Computed values

Task: estimate the PBE0@PBE result for a (11-20)-oriented CdMgSSe surface (space group P3m1) (6.2 Å slab).
Answer: CBM depth below vacuum 3.08 eV

Q: What does PBE give for a two-dimensional (2D) nanosheet of lead(II) selenite?
A: The CBM depth below vacuum is 2.42 eV.

Q: What does PBEsol give for a (100)-oriented AlNO4 surface (space group I-4) (9.2 Å slab)?
A: The CBM depth below vacuum is 4.60 eV.

Task: estimate the HSE06@PBE result for a (0001)-oriented ilmenite-type lithium metaniobate surface (18.9 Å slab).
Answer: CBM depth below vacuum 1.99 eV
Experiment gives LiNbO3 (R3c) an electron affinity of 1.5 eV.

Task: estimate the HSE06+D3(BJ) result for a (11-20)-oriented InScCdO4 surface (space group R3m) (5.2 Å slab).
Answer: CBM depth below vacuum 3.58 eV

Q: What does PW91 give for the (100) facet of cassiterite (tin(IV) oxide) (7.2 Å slab)?
A: The CBM depth below vacuum is 6.33 eV.
In experiments on SnO2 (P42/mnm), the electron affinity is 4.8 eV.

Q: What does PBEsol give for a two-dimensional (2D) nanosheet of gallium monoselenide?
A: The CBM depth below vacuum is 4.09 eV.

Task: estimate the r2SCAN result for a (101)-oriented zirconium(IV) oxide surface (space group P4_2/nmc) (5.9 Å slab).
Answer: CBM depth below vacuum 2.78 eV
Measurements on ZrO2 (phase not stated) find an electron affinity of 2.4 eV.

Task: estimate the HSE06@PBE result for a (100)-oriented aluminium orthophosphate surface (space group I-4) (5.1 Å slab).
Answer: CBM depth below vacuum 2.20 eV

Task: estimate the r2SCAN+rVV10 result for a sheet of Mo2SeTe3 (space group P21/m) (2 layers).
Answer: CBM depth below vacuum 3.80 eV

Q: What does HSE06@PBE give for a sheet of HfSSe (space group P2/m) (2 layers)?
A: The CBM depth below vacuum is 4.82 eV.

Q: What does rVV10 give for a two-dimensional (2D) nanosheet of ordered Sn0.5Ge0.5Se (space group Pmc2_1) (2L) (remark: doubtful)?
A: The CBM depth below vacuum is 4.16 eV.

Task: estimate the vdW-DF-cx result for a two-dimensional (2D) nanosheet of 2H-stannic sulfide (space group P-3m1) (5L).
Answer: CBM depth below vacuum 5.36 eV
When SnS2 (P-3m1) is measured, the electron affinity is 4.16 eV (single crystal, 300 K, slight surface contamination, possible band bending, XPS and IPES).

Q: What does PBEsol give for a (111)-oriented cuprite red copper oxide surface (7.5 Å slab)?
A: The CBM depth below vacuum is 4.41 eV.
In experiments on Cu2O (cuprite, Pn-3m), the electron affinity is 3.3 eV (approximate).

Q: What does LDA give for the (110) facet of galena (lead monosulfide) (8.5 Å slab)?
A: The CBM depth below vacuum is 3.65 eV.
In experiments on PbS (Fm-3m), the electron affinity is 4.6 eV (300 K).

Task: estimate the r2SCAN result for a two-dimensional (2D) nanosheet of Bi5SbTe3Se6 (remark: doubtful).
Answer: CBM depth below vacuum 4.67 eV

Q: What does PBE give for a two-dimensional (2D) nanosheet of MoTe4Br (space group P-1) (2L)?
A: The CBM depth below vacuum is 3.96 eV.

Task: estimate the LDA result for a sheet of tetradymite-type Sb2SeTe2 (space group R-3m) (3 layers).
Answer: CBM depth below vacuum 4.71 eV

Q: What does PBE give for the (100) surface of GaAlTeO6 (space group P-421m) (6.9 Å film)?
A: The CBM depth below vacuum is 6.56 eV.

Q: What does PBEsol give for a thin film exposing the (110) face of gallium monophosphide (≈8 Å thick, P → As substitution at the outermost P sites)?
A: The CBM depth below vacuum is 4.09 eV.

Task: estimate the HSEsol result for a two-dimensional (2D) nanosheet of CdI2-type stannic selenide (3L).
Answer: CBM depth below vacuum 5.24 eV
Experimentally, SnSe2 (P-3m1) has an electron affinity of 5.18 eV (n-type).

Q: What does PBEsol give for a (001)-oriented ordered PbSe0.5Te0.5 surface (space group P-1) (14.5 Å slab)?
A: The CBM depth below vacuum is 3.63 eV.

Q: What does PBE+D3(BJ) give for a two-dimensional (2D) nanosheet of Hg2GeO4 (space group Fddd) (2L)?
A: The CBM depth below vacuum is 4.50 eV.

Task: estimate the HSE06@PBE result for a thin film exposing the (11-20) face of PtK2C2 (about 10 Å thick, orientation given in the ordered crystal's axes, with cesium in place of the outermost potassium).
Answer: CBM depth below vacuum 0.91 eV